Computed values

Calculations on an atomically thin sheet of InSb3S6 in Cmc21 (1 monolayer) with PET-OMat-S+D3(BJ) (machine-learned potential) yield a formation energy of -0.2 eV/atom. Calculations on LiInF3 in P-1 with r2SCAN (remark: doubtful: it includes the strain energy of another functional's geometry) yield a formation energy of -2.8 eV/atom. With rev-vdW-DF2, we obtain for Ge2ZrSnS2Se6 in P1 a formation energy of -0.5 eV/atom. With r2SCAN, we obtain for In3PAs2 in I-4m2 a formation energy of -0.4 eV/atom. Calculations on CaRuO3 in R-3c with HSE06 (remark: doubtful: it includes the strain energy of another functional's geometry) yield a formation energy of -1.9 eV/atom. Calculations on Mg4PtPdGe2 in P-6m2 with optB88-vdW (remark: doubtful: it includes the strain energy of another functional's geometry) yield a formation energy of -0.4 eV/atom. With HSE06, we obtain for Ba2IrGaN in P4/mmm a formation energy of -0.4 eV/atom. Calculations on ordered ScTe0.25Se0.75 in Pm-3m with PET-OMat-S (machine-learned potential) yield a formation energy of -1.4 eV/atom. With r²SCAN+D3(BJ)-ATM, we obtain for La3Pt2Ge4 in C2/m (remark: doubtful: it includes the strain energy of another functional's geometry) a formation energy of -1.1 eV/atom. With HSE06, we obtain for Co4PtNi in Pmm2 (remark: doubtful: it includes the strain energy of another functional's geometry) a formation energy of -0.1 eV/atom. With r2SCAN, we obtain for Pd2SnPbF12 in R-3m a formation energy of -1.9 eV/atom. Calculations on Mg3Hg2Se5 in I-4m2 with r2SCAN yield a formation energy of -1.0 eV/atom. With SevenNet-l3i5 (machine-learned potential), we obtain for InGaAlN2P in C2 a formation energy of -0.3 eV/atom. Calculations on Li2MgCd3Sc2Te8 in C2 with LDA (remark: doubtful: it includes the strain energy of another functional's geometry) yield a formation energy of -0.7 eV/atom. With WC, we obtain for chalcopyrite CuAlS2 in I-42d (remark: doubtful: it includes the strain energy of another functional's geometry) a formation energy of -0.9 eV/atom. Calculations on HfPt3Pd4 in Immm with SevenNet-l3i5 (machine-learned potential) yield a formation energy of -0.6 eV/atom. Calculations on scheelite-type CaMoO4 in I41/a with PBEsol yield a formation energy of -2.6 eV/atom. In experiments on it, the formation enthalpy is -1544.6 kJ/mol (298 K). With LDA, we obtain for Zr3Co2Cu3 in P-62m (remark: doubtful: it includes the strain energy of another functional's geometry) a formation energy of -0.2 eV/atom. With PBEsol, we obtain for CaCuIn in P-62m a formation energy of -0.3 eV/atom. Calculations on Sr2GaGeN in P21/m with SOGGA11 yield a formation energy of -0.6 eV/atom. With N12, we obtain for Mg2LaPt2 in I4/mmm (remark: doubtful: it includes the strain energy of another functional's geometry) a formation energy of -0.8 eV/atom. Calculations on CaZnSbH in R-3m with optB88-vdW (remark: doubtful: it includes the strain energy of another functional's geometry) yield a formation energy of -0.6 eV/atom. With LDA, we obtain for RbKS in Pnma (remark: doubtful: it includes the strain energy of another functional's geometry) a formation energy of -1.3 eV/atom. Calculations on ordered Cu4Sn0.5Ge0.5 in P422 with WC (remark: doubtful: it includes the strain energy of another functional's geometry) yield a formation energy of 0.1 eV/atom.